1. Mg-Pd-Zn compound MgPdZn<sub>2</sub> (No. 225): r²SCAN+rVV10, from the Fermi surface average unscreened plasma frequency 8.59 eV
2. yttrium palladium silicide YPd<sub>2</sub>Si (No. 62): r²SCAN, with independent particles Im(ñ) of the film at 248 nm 1.84, 248 nm refractive index (RI) of the film 1.95
3. Pd2InAl (P4/mmm), wavelength: 555, thickness: 200: PBEsol, for the best-conducting or the mean polarisation (remark: above a zero of ε1 at 2.25 eV that is too damped to count) ħω_p of the lowest plasmon (most conductive polarisation or polarisation average) 13.89 eV
4. silver cadmium tin telluride Ag<sub>2</sub>CdSnTe<sub>4</sub> (No. 82), temperature: 300: r²SCAN+rVV10 max. principal κ<sub>L</sub> (300 K, BTE, r2SCAN) 1.11 W/m-K, average LTC at 300 K excluding isotope scattering, from r2SCAN Boltzmann transport calculations 1.09 W/m-K, four-phonon contribution to the total scattering rate of heat-carrying phonons at 300 K (BTE, r2SCAN) 33.0 %, phonon mean free path at 50% cumulative lattice thermal conductivity at 300 K (BTE, r2SCAN) 54.8 nm, κ<sub>L</sub> along a at 300 K (BTE, r2SCAN) 1.07 W/m-K, κ<sub>ph</sub>(300 K) parallel to b from the Peierls–Boltzmann equation at the r²SCAN level 1.07 W/m-K
5. Cs2Zn3S4 (Ibam): r²SCAN K<sub>0</sub> 33 GPa
6. sodium zinc antimonide NaZnSb<sub>2</sub> (No. 59): r²SCAN+rVV10 G 11 GPa, elastic modulus (E) 30 GPa
7. magnesium zinc oxide Mg<sub>3</sub>ZnO<sub>4</sub> (No. 31): HSE06 net magnetic moment μ 0.00 μB/atom
8. Ti(NO3)4 (P21/c): HSE06 calculated E<sub>gap</sub> 4.69 eV
9. ScInS3 (Cmc21): r²SCAN+rVV10 min. optical phonon freq. 46 cm^-1, frequency of the highest optical mode at the Γ point (LO–TO splitting included) 406 cm^-1
10. manganese chromium oxide Mn<sub>2</sub>CrO<sub>4</sub> (No. 15), (001) facet: r²SCAN surface energy σ 1.16 J m-2
11. magnesium cadmium selenide Mg<sub>2</sub>Cd<sub>3</sub>Se<sub>5</sub> (No. 119): r²SCAN K<sub>0</sub> 51 GPa
12. cubic Na<sub>3</sub>SbSe<sub>4</sub>: r²SCAN+rVV10 G 6 GPa, elastic modulus (E) 18 GPa
13. Sc-Hf compound ScHf (No. 187): r²SCAN (remark: the magnetic order is undecided) maximum magnetic moment on an individual atom 0.11 μB, J<sub>s</sub> 0.05 T, magnitude of the spin polarization at the Fermi level 1 %, energy by which FM order is favored over the best competing order 2 meV per magnetic atom
14. Sr<sub>3</sub>(BO<sub>3</sub>)P (No. 194): Boltzmann equation in the hybrid HSE06 HSE06 coherence fraction κ<sub>C</sub>/(κ<sub>P</sub> + κ<sub>C</sub>) at 300 K 7.05 %, HSE06 Boltzmann-transport lattice thermal conductivity anisotropy (highest/lowest direction) at 300 K 1.02, phonon thermal conductivity κ<sub>ph</sub> in the direction where it is lowest, from the Boltzmann equation with HSE06 at 300 K 2.65 W/m-K, mean fractional phonon linewidth ⟨Γ/ω⟩ at T = 300 K from HSE06 2.6 %, HSE06-BTE ⟨κ<sub>l</sub>⟩ at 300 K 2.68 W/m-K
15. Nb2Zn3Al (P63/mmc): r²SCAN K<sub>0</sub> 156 GPa
16. chalcopyrite ZnSiAs<sub>2</sub>: a model fitted to full electron-phonon transport (PBEsol, on bands fitted to HSE06's, with spin-orbit coupling) peak directionally averaged thermoelectric power factor for electrons, predicted by a model fit to full matrix elements 31 μW/(cm K²)